First-principles data

## N transport along the (11-23)/[1-100] symmetric tilt grain boundary in hexagonal close-packed Ru
RPBE results
remark: the same calculation in r2SCAN missed its lab check
activation energy for diffusion along [1-100] (including any defect formation energy): 0.75 eV
activation energy for diffusion along [11-2-2] (including any defect formation energy): 0.83 eV
activation energy in the easiest direction minus the bulk value: -0.13 eV
effective boundary activation energy with segregation, Qgb + E_seg, minus the bulk activation energy (lowest-Q direction): -1.55 eV

## Zn diffusion along the Σ5 (210)[001] symmetric tilt grain boundary in fcc Ir
RPBE results
remark: the same calculation in r2SCAN missed its lab check
activation energy for diffusion along [001] (including any defect formation energy): 2.36 eV
activation energy for diffusion along [1-20] (including any defect formation energy): 2.72 eV
activation energy in the easiest direction minus the bulk value: -1.52 eV
effective boundary activation energy with segregation, Qgb + E_seg, minus the bulk activation energy (lowest-Q direction): -1.83 eV